DFT results

## NH₂NH adsorbed on Cl-precovered Ru(0001) with 5.9 Cl atoms per nm², 1.02 nm² surface supercell
rev-vdW-DF2 results
remark: this method missed its lab check on clean surfaces
E_f (vs. NH₃(g), H₂(g)): 0.48 eV
ΔE_ads relative to the clean surface (positive = weaker adsorption): 0.44 eV

## CH₃C(CH)NC(CH₂)NC(CH₂)CH₃ adsorbate on Al/Cu-terminated η2-CuAl(001) slab (axes b < c < a)
r2SCAN+rVV10//rev-vdW-DF2 results
remark: the same calculation in rev-vdW-DF2 missed its lab check
E_f [CH₄(g)/NH₃(g)/H₂(g) reference]: 8.24 eV

## interstitial O in a non-crystalline In-Ga-Zn mixed oxide (In:Ga:Zn = 2:1:3 by moles of metal), at a site where it rests at charge 0 as a peroxide ion, with O bonded to Zn at 1.98 Å, Zn at 2.06 Å, Zn at 2.07 Å, and O bonded to Zn at 1.92 Å, In at 2.20 Å, Fermi level at the conduction band minimum, against ½O2
DD-PBE0 results
remark: a learned potential made the glass; not checked against measurements, and a related check on crystals missed; one site in one model
energy required to form the defect in charge state 0: 0.62 eV
energy required to form the defect in charge state -2: -1.65 eV

## atomic H adsorbate on Si-terminated tetragonal WSi₂(112) with a preadsorbed H density of 7.2 per nm², 1.24 nm² surface supercell
rev-vdW-DF2 results
remark: this method missed its lab check on clean surfaces; the layer rearranges into a higher form than its reference, and a lower one may exist
formation energy relative to H₂(g): -0.35 eV
ΔE_ads relative to the clean surface (positive = weaker adsorption): 0.22 eV

## an O vacancy near the interface of GeO2 on Ge(001), 2.7 Å into the amorphous GeO2 from interface 1, at a site bonded to 2 Ge, Fermi level at the VBM of Ge, against O2 molecules
r²SCAN results
remark: one site in one model; not checked against measurements
formation energy of the 0 charge state: 3.50 eV

## O atom in an interstitial position near the boundary between orthorhombic Hf₀.₅Zr₀.₅O₂(100) and amorphous SiO₂, 4.4 Å into the amorphous SiO2 from interface 1, bonded to 2 Si at charge 0, bonded to 2 Si at charge -2, Fermi level at the VBM of orthorhombic Hf0.5Zr0.5O2, against O2 molecules
r²SCAN results
remark: one site in one model; the defect moves or rebonds away from this site; not checked against measurements
formation energy of the 0 charge state: 1.04 eV
formation energy of the -1 charge state: 3.12 eV

## CH₂OH on Rh(100)
RPBE//rev-vdW-DF2 results
remark: the same calculation in rev-vdW-DF2 missed its lab check
E_f [CH₄(g)/H₂O(g)/H₂(g) reference]: 1.62 eV

## oxygen interstitial close to the amorphous HfO₂/amorphous InGaZn₄O₇ interface, 5.1 Å into the amorphous InGaZn4O7 from interface 2, bonded to 2 Ga + 2 Zn at charge 0, bonded to 2 Ga + 2 Zn at charge -2, Fermi level at the VBM of amorphous InGaZn4O7, against O2 molecules
HISS results
remark: one site in one model; the defect moves or rebonds away from this site; not checked against measurements
formation energy of the 0 charge state: 0.82 eV
formation energy of the -1 charge state: 3.49 eV
formation energy of the -2 charge state: 5.38 eV

## Cu(P(CH3)3)Cp adsorbed on Al-terminated θ-CuAl2(001) precovered with 2.7 CH3CH(CH2)CH3 per nm², 1.83 nm² surface supercell
optB88-vdW//rev-vdW-DF2 results
remark: the same calculation in rev-vdW-DF2 missed its lab check on clean surfaces; the search may have missed a lower arrangement of the layer
formation energy (against Cu(P(CH3)3)Cp(g)): -2.09 eV
ΔE_ads relative to the clean surface (positive = weaker adsorption): -0.16 eV

## Ti(cyclo[CCHCHCHCHCH])(C6H6) adsorbed on Si/Ti-terminated Ti5Si3(0001)
RPBE//rev-vdW-DF2 results
remark: the same calculation in rev-vdW-DF2 missed its lab check; the program warned about an electronic state
formation energy referenced to solid Ti and gas-phase CH₄ and H₂: 13.27 eV

## CHOH adsorbed on Mo(321) precovered with 1.8 acac per nm², 1.67 nm² cell, acac: acetylacetonate
r2SCAN+rVV10//rev-vdW-DF2 results
remark: the same calculation in rev-vdW-DF2 missed its lab check on clean surfaces; the layer has a lower arrangement that the search missed
E_f [CH₄(g)/H₂O(g)/H₂(g) reference]: 1.02 eV

## Ir(cyclo[CH2CH2CHCHCH2CHCHCH])(MeCp) adsorbed on Ir(100)
RPBE//rev-vdW-DF2 results
remark: the same calculation in rev-vdW-DF2 missed its lab check; an adsorbate's ring lies on the surface, and has nearly left its metal; close to its periodic image, so may depend on the cell's size
formation energy referenced to solid Ir and gas-phase CH₄ and H₂: 15.86 eV

## RuH(PF₃)₄ on Al/Ru-terminated RuAl(110)
rev-vdW-DF2 results
remark: this method missed its lab check
E_f (vs. Ru(s), HF(g), PH₃(g), H₂(g)): -10.32 eV

## O_i in the interfacial region of HfSiO₄ on Si(001), 0.8 Å into the Si from interface 2, the lower (001) face of Si against HfSiO4, bonded to 2 Si at charge 0, bonded to 1 Hf + 1 Si at charge -2, Fermi level at the VBM of Si, against O2 molecules
r²SCAN results
remark: one site in one model; includes a wider rearrangement of the stack; the defect moves or rebonds away from this site; its depth differs with its charge; not checked against measurements
formation energy of the -2 charge state: -1.85 eV